We ran r²SCAN+rVV10 on tetragonal (P42/nmc) HfO2 with Dy on 18.8% of the cation sites and compensating vacancies on 4.69% of the O sites (stress-free, one quasi-random Hf26Dy6O61 cell) (remark: this method missed its lab check; the tetragonal cell is distorted, and is tetragonal only on average; nearer to cubic than to tetragonal) and found that its ⟨ε^S⟩, static relative permittivity is 28.7, its lowest principal static κ at fixed strain is 25.1, its intermediate principal static dielectric constant at constant strain is 26.1 and its maximum principal value of the clamped static dielectric tensor (constant strain) is 34.8.
We ran r²SCAN+rVV10 on the tetragonal (P42/nmc) phase of ZrO$_2$ doped with Al on 6.25% of cation sites, with 1.56% of the O sites vacant for charge compensation (in-plane lattice fixed to the polar phase's (001) plane at -2% biaxial strain, most stable orientation of this phase, one Zr$_{30}$Al$_2$O$_{63}$ special quasirandom structure) (remark: this method missed its lab check) and found that its ⟨ε^S⟩, static relative permittivity is 33.9, its out-of-plane static dielectric constant (constant strain, c axis in plane) is 43.3, its lowest principal static κ at fixed strain is 19.4, its intermediate principal static dielectric constant at constant strain is 38.8 and its maximum principal value of the clamped static dielectric tensor (constant strain) is 43.7.
When (Sc, V) co-doped monoclinic ZrO$_2$ (P21/c) with 6.25% Sc and 6.25% V on the cation sites (zero pressure, one Zr$_{28}$Sc$_2$V$_2$O$_{64}$ SQS) is calculated with r²SCAN+rVV10, the ⟨ε^S⟩, static relative permittivity is 21.7, the lowest principal static κ at fixed strain is 16.6, the intermediate principal static dielectric constant at constant strain is 23.5 and the maximum principal value of the clamped static dielectric tensor (constant strain) is 25.0.
When anatase TiO2 with 2 Si for Ti in 8 formula units (one quasi-random cell, stress-free, space group C2/m, the ideal anatase cell's axes a ≤ b, single domain at 0 K and fixed strain) is calculated with LDA (remark: the same calculation in r2SCAN+rVV10 missed its lab check), the directionally averaged static relative permittivity ε$_r$ is 28.1, the total (electronic + ionic) dielectric constant along a is 30.5, the zero-frequency dielectric constant for E ∥ b is 31.1 and the zero-frequency relative permittivity for E ∥ c is 22.6.
When P21/c-phase HfO$_2$ with an uncompensated oxygen-vacancy concentration of 1.56% of oxygen sites (epitaxially matched to polar-phase (111) at +2% in-plane biaxial strain, oriented to minimize its own energy, Hf$_{32}$O$_{63}$ cell) is calculated with LDA (remark: not checked against measurements), the ⟨ε^S⟩, static relative permittivity is 18.6, the clamped static out-of-plane κ for a long axis about 55° and a 2-fold axis about 55° to the film normal, the normal lying in the obtuse angle is 19.3, the tr(ε$_∞$)/3 is 5.34, the lowest principal static κ at fixed strain is 15.4, the intermediate principal static dielectric constant at constant strain is 19.8 and the maximum principal value of the clamped static dielectric tensor (constant strain) is 20.6.
We ran LDA on tetragonal (P42/nmc) HfO2 with Gd on 6.25% of the cation sites and compensating vacancies on 1.56% of the O sites (clamped to the polar phase's (001) plane at -1% biaxial strain, in its own lowest orientation, one quasi-random Hf30Gd2O63 cell) (remark: the same calculation in r2SCAN+rVV10 missed its lab check; functionals disagree widely) and found that its ⟨ε^S⟩, static relative permittivity is 43.6, its out-of-plane static dielectric constant (constant strain, c axis in plane) is 54.9, its lowest principal static κ at fixed strain is 21.0, its intermediate principal static dielectric constant at constant strain is 45.1 and its maximum principal value of the clamped static dielectric tensor (constant strain) is 64.8.
We ran LDA on tetragonal (P42/nmc) Hf$_{0.5}$Zr$_{0.5}$O$_2$ co-doped with 6.25 at.% Ca and 6.25 at.% W (cation basis) (zero pressure, one Hf$_{14}$Zr$_{14}$Ca$_2$W$_2$O$_{64}$ SQS) (remark: the same calculation in r2SCAN+rVV10 missed its lab check; the tetragonal cell is distorted, and is tetragonal only on average) and found that its ⟨ε^S⟩, static relative permittivity is 36.1, its lowest principal static κ at fixed strain is 25.3, its intermediate principal static dielectric constant at constant strain is 35.8 and its maximum principal value of the clamped static dielectric tensor (constant strain) is 47.3.
When Al-doped rutile TiO$_2$ with 2 Al replacing Ti and 1 O vacancy per 8 formula units (most stable configuration found, (101)-oriented film, +2% in-plane biaxial strain, P1 symmetry, axes of the ideal rutile cell, monodomain at 0 K and fixed strain) is calculated with PBEsol (remark: the same calculation in r2SCAN+rVV10 missed its lab check; the cell is polar, so this may be a frozen ferroelectric's response; undoped rutile TiO2 comes out much too soft), the directionally averaged static relative permittivity ε$_r$ is 50.3, the static dielectric constant ε$_s$ normal to the film plane is 73.1, the total (electronic + ionic) dielectric constant along a is 28.0, the zero-frequency dielectric constant for E ∥ b is 29.3 and the zero-frequency relative permittivity for E ∥ c is 93.6.
When t-phase Hf$_{0.5}$Zr$_{0.5}$O$_2$ (space group P42/nmc) with 6.25 cation% Ti (in-plane lattice fixed to the polar phase's (111) plane at +2% biaxial strain, most stable orientation of this phase, one Hf$_{15}$Zr$_{15}$Ti$_2$O$_{64}$ special quasirandom structure) is calculated with LDA (remark: the same calculation in r2SCAN+rVV10 missed its lab check; the tetragonal cell is distorted, and is tetragonal only on average), the ⟨ε^S⟩, static relative permittivity is 36.8, the static ε^S$_{33}$ in the film frame, fourfold axis at ~55° to the film normal is 28.5, the lowest principal static κ at fixed strain is 20.0, the intermediate principal static dielectric constant at constant strain is 34.0 and the maximum principal value of the clamped static dielectric tensor (constant strain) is 56.3.
When (Gd,Ti):ZrO$_2$, tetragonal P42/nmc, 6.25% Gd plus 3.12% Ti cation-site substitution with compensating vacancies on 1.56% of O sites (zero pressure, one Zr$_{29}$Gd$_2$TiO$_{63}$ SQS) is calculated with LDA (remark: the same calculation in r2SCAN+rVV10 missed its lab check), the ⟨ε^S⟩, static relative permittivity is 35.7, the lowest principal static κ at fixed strain is 23.9, the intermediate principal static dielectric constant at constant strain is 38.3 and the maximum principal value of the clamped static dielectric tensor (constant strain) is 44.9.
We ran r2SCAN on t-phase Hf$_{0.5}$Zr$_{0.5}$O$_2$ (space group P42/nmc) with 6.25 cation% Si (in-plane lattice fixed to the polar phase's (111) plane at -1% biaxial strain, most stable orientation of this phase, one Hf$_{15}$Zr$_{15}$Si$_2$O$_{64}$ special quasirandom structure) (remark: the same calculation in r2SCAN+rVV10 missed its lab check; the tetragonal cell is distorted, and is tetragonal only on average) and found that its ⟨ε^S⟩, static relative permittivity is 42.2, its static ε^S$_{33}$ in the film frame, fourfold axis at ~55° to the film normal is 49.3, its lowest principal static κ at fixed strain is 20.9, its intermediate principal static dielectric constant at constant strain is 36.3 and its maximum principal value of the clamped static dielectric tensor (constant strain) is 69.2.
We ran r²SCAN+rVV10 with PBEsol's Born charges and ε∞ on Sr$_2$TiO$_4$ (Ruddlesden-Popper) ((001) film clamped to the lattice of SrRuO3, space group I4/mmm, the ideal Ruddlesden-Popper cell's axes a ≤ b, single domain at 0 K and fixed strain) (remark: this method missed its lab check) and found that its directionally averaged static relative permittivity ε$_r$ is 81.4, its static dielectric constant ε$_s$ normal to the film plane is 18.0, its total (electronic + ionic) dielectric constant along a is 113, its zero-frequency dielectric constant for E ∥ b is 113 and its zero-frequency relative permittivity for E ∥ c is 18.0.
When ZrO$_2$:Si (P21/c monoclinic, Si on 6.25% of cation sites) with the dopants filling neighbouring cation layers in turn, the layers normal to the b axis of the polar phase (Zr$_{30}$Si$_2$O$_{64}$ supercell, zero stress) is calculated with r²SCAN+rVV10 (remark: the monoclinic phase is strongly distorted), the ⟨ε^S⟩, static relative permittivity is 19.0, the lowest principal static κ at fixed strain is 16.0, the intermediate principal static dielectric constant at constant strain is 19.4 and the maximum principal value of the clamped static dielectric tensor (constant strain) is 21.6.
When tetragonal Hf$_{0.5}$Zr$_{0.5}$O$_2$ in P42/nmc with W at 12.5% of the cation sites and cation vacancies at 6.25% of the cation sites for charge neutrality (zero pressure, one Zr$_{14}$Hf$_{12}$W$_4$O$_{64}$ SQS) is calculated with LDA (remark: the same calculation in r2SCAN+rVV10 missed its lab check; the tetragonal cell is distorted, and is tetragonal only on average), the ⟨ε^S⟩, static relative permittivity is 28.6, the lowest principal static κ at fixed strain is 25.9, the intermediate principal static dielectric constant at constant strain is 29.9 and the maximum principal value of the clamped static dielectric tensor (constant strain) is 30.1.
When (Al, W) co-doped monoclinic Hf$_{0.5}$Zr$_{0.5}$O$_2$ (P21/c) with 12.5% Al and 6.25% W on the cation sites (zero pressure, one Hf$_{13}$Zr$_{13}$Al$_4$W$_2$O$_{64}$ SQS) is calculated with LDA, the ⟨ε^S⟩, static relative permittivity is 19.7, the lowest principal static κ at fixed strain is 15.6, the intermediate principal static dielectric constant at constant strain is 20.1 and the maximum principal value of the clamped static dielectric tensor (constant strain) is 23.5.
When the tetragonal (P42/nmc) phase of Hf$_{0.5}$Zr$_{0.5}$O$_2$ doped with Cr on 12.5% of cation sites, with 3.12% of the O sites vacant for charge compensation (zero pressure, one Hf$_{14}$Zr$_{14}$Cr$_4$O$_{62}$ SQS) is calculated with r²SCAN+rVV10 (remark: this method missed its lab check; the tetragonal cell is distorted, and is tetragonal only on average), the ⟨ε^S⟩, static relative permittivity is 29.8, the lowest principal static κ at fixed strain is 21.6, the intermediate principal static dielectric constant at constant strain is 33.6 and the maximum principal value of the clamped static dielectric tensor (constant strain) is 34.2.
We ran PBEsol on Sc-doped m-Hf$_{0.25}$Zr$_{0.75}$O$_2$ (P21/c), 6.25 cat% Sc, with 1.56% compensating O vacancies (zero pressure, one Zr$_{23}$Hf$_7$Sc$_2$O$_{63}$ SQS) and found that its ⟨ε^S⟩, static relative permittivity is 19.8, its lowest principal static κ at fixed strain is 16.5, its intermediate principal static dielectric constant at constant strain is 20.5 and its maximum principal value of the clamped static dielectric tensor (constant strain) is 22.3.
When rutile-phase TiO$_2$ ((100) film strained 50% of the way to the lattice of IrO2, space group Pnn2, the ideal rutile cell's axes, single domain at 0 K and fixed strain) is calculated with r²SCAN+rVV10 with PBEsol's Born charges and ε∞ (remark: this method missed its lab check; functionals give different space groups; the cell is polar, so this may be a frozen ferroelectric's response; undoped rutile TiO2 comes out much too soft), the directionally averaged static relative permittivity ε$_r$ is 172, the static dielectric constant ε$_s$ normal to the film plane is 181, the total (electronic + ionic) dielectric constant along a is 181, the zero-frequency dielectric constant for E ∥ b is 175 and the zero-frequency relative permittivity for E ∥ c is 161.
We ran LDA on the tetragonal (P42/nmc) phase of Hf$_{0.25}$Zr$_{0.75}$O$_2$ doped with Gd on 12.5% of cation sites, with 3.12% of the O sites vacant for charge compensation (zero pressure, one Zr$_{21}$Hf$_7$Gd$_4$O$_{62}$ SQS) (remark: the same calculation in r2SCAN+rVV10 missed its lab check; the atoms moved further after the cell was relaxed, which leaves some stress) and found that its ⟨ε^S⟩, static relative permittivity is 35.4, its lowest principal static κ at fixed strain is 28.3, its intermediate principal static dielectric constant at constant strain is 35.6 and its maximum principal value of the clamped static dielectric tensor (constant strain) is 42.3.
We ran r²SCAN+rVV10 with PBEsol's Born charges and ε∞ on the 4-formula-unit SrTiO$_3$ perovskite supercell with 1 La substituted for Sr and 1 N for O (minimum-energy configuration among those sampled, fully optimized, P1 symmetry, a ≤ b ≤ c in pseudocubic notation, monodomain, clamped-cell response at 0 K) (remark: this method missed its lab check; the cell is polar, so this may be a frozen ferroelectric's response; omits the quantum motion that keeps real SrTiO3 non-polar) and found that its directionally averaged static relative permittivity ε$_r$ is 208, its total (electronic + ionic) dielectric constant along a is 209, its zero-frequency dielectric constant for E ∥ b is 126 and its zero-frequency relative permittivity for E ∥ c is 290.
When TiO$_2$ (anatase, 16 f.u.) with Ti partially replaced by 1 Ca and 2 Ta (lowest-energy arrangement identified, zero stress, space group P1, ideal anatase setting with a ≤ b, monodomain, clamped (constant-strain) response at 0 K) is calculated with LDA (remark: the same calculation in r2SCAN+rVV10 missed its lab check; the cell is polar, so this may be a frozen ferroelectric's response), the directionally averaged static relative permittivity ε$_r$ is 54.3, the total (electronic + ionic) dielectric constant along a is 84.5, the zero-frequency dielectric constant for E ∥ b is 53.2 and the zero-frequency relative permittivity for E ∥ c is 25.2.
When polar Pca2₁ Hf$_{0.5}$Zr$_{0.5}$O$_2$ containing Ca on 3.12% of cation sites together with compensating O-site vacancies on 1.56% of O sites ((111) film, equibiaxial strain -3%, one SQS realization, cell contents Zr$_{16}$Hf$_{15}$CaO$_{63}$) is calculated with r²SCAN+rVV10 (remark: not checked against measurements), the ⟨ε^S⟩, static relative permittivity is 22.7, the out-of-plane static dielectric constant at fixed strain is 24.7, the tr(ε$_∞$)/3 is 4.85, the ε$_{aa}$(0) at fixed strain, a being the long axis is 18.8, the strain-clamped static dielectric constant ε$_{bb}$ is 22.6 and the static k value along the polar c axis at fixed strain is 26.8.
When La-doped polar orthorhombic (Pca2_1) Hf$_{0.5}$Zr$_{0.5}$O$_2$ with La on 6.25% of cation sites, compensating vacancies on 1.56% and uncompensated vacancies on 1.56% of the O sites (zero pressure, one Hf$_{15}$Zr$_{15}$La$_2$O$_{62}$ SQS) is calculated with HSE06 (remark: not checked against measurements), the ⟨ε^S⟩, static relative permittivity is 24.0, the tr(ε$_∞$)/3 is 4.76, the ε$_{aa}$(0) at fixed strain, a being the long axis is 20.7, the strain-clamped static dielectric constant ε$_{bb}$ is 25.2 and the static k value along the polar c axis at fixed strain is 26.1.
When Hf-alloyed anatase TiO$_2$ with 1 Hf on the Ti sublattice per 8 formula units ((101)-oriented single-domain P$\bar{4}$2m film, biaxial misfit strain u$_m$ = 0%, crystal axes of parent anatase, 0 K, fixed-strain boundary conditions) is calculated with PBEsol (remark: the same calculation in r2SCAN+rVV10 missed its lab check), the directionally averaged static relative permittivity ε$_r$ is 65.6, the static dielectric constant ε$_s$ normal to the film plane is 77.4, the total (electronic + ionic) dielectric constant along a is 85.1, the zero-frequency dielectric constant for E ∥ b is 85.1 and the zero-frequency relative permittivity for E ∥ c is 26.6.